Simulation summary

OH-terminated α-cristobalite SiO2(101) with 4.9 single Si-OH groups per nm², band of the Si-O stretch of O bonded to Hf and Si (mixed with the Hf-O stretch of O bonded to Hf and Si; one mode per cell) at the reacting site after the step O-HfCl3* + H2O2 → O-HfCl2(OOH)* + HCl (earlier: HfCl4 binds at O-H and loses Cl as HCl), 1.6 nm² cell by HSE06-D3(BJ) (remark: not checked against measurements; the product may have lower forms) → surface-normal component of the infrared intensity per cell 370 km/mol
β-Si3N4(0001) with NH2 and NH coverages of 6.0 and 6.0 nm⁻², band of the Mo-N stretch of N bonded to Mo and Si (mixed with the Si-N stretch of N bonded to Mo and Si; twist of NH2 bonded to two Si; one mode per cell) at the reacting site before the step N-MoF5* + NH3 → N-MoF4(NH2)* + HF (earlier: MoF6 binds at N-H and loses F as HF; one surface proton had also moved), 1.5 nm² cell by r²SCAN+rVV10 (remark: not checked against measurements) → surface-normal component of the infrared intensity per cell 210 km/mol